r2SCAN meta-GGA predicts that In3Ga2AlP6 (Pm) has a shortest Al nearest-neighbour distance of 2.351 Å and a longest Al bond length in the first coordination shell of 2.401 Å.
r2SCAN meta-GGA gives Al3Te2Se2 (C2/m) a shortest Al nearest-neighbour distance of 2.539 Å and a longest Al bond length in the first coordination shell of 2.930 Å.
r2SCAN meta-GGA gives In2AlPAs2 (Pm) a shortest Al nearest-neighbour distance of 2.363 Å and a longest Al bond length in the first coordination shell of 2.555 Å.
r2SCAN meta-GGA gives TaNb2Ni2Al7 (Cm) a shortest Al nearest-neighbour distance of 2.594 Å and a longest Al bond length in the first coordination shell of 3.018 Å.
r2SCAN meta-GGA predicts that In3AlP3As (Cm) has a shortest Al nearest-neighbour distance of 2.377 Å and a longest Al bond length in the first coordination shell of 2.459 Å.
DFT (PBEsol) gives Fe4IrAl5 (P4/mmm) (+1.6% biaxial strain in the (001) plane) (remark: doubtful) a shortest Al nearest-neighbour distance of 2.484 Å.
r2SCAN meta-GGA gives Cu2Al9 (P21/c) a shortest Al nearest-neighbour distance of 2.461 Å and a longest Al bond length in the first coordination shell of 3.141 Å.
r2SCAN meta-GGA gives Ba3Sr3Ir3Al2Ga (Cm) a shortest Al nearest-neighbour distance of 2.486 Å and a longest Al bond length in the first coordination shell of 2.487 Å.